## HfSe6SnZr [Cm], two-dimensional crystal, 1 monolayer
PBE+D3(BJ) results
IP: 5.7 eV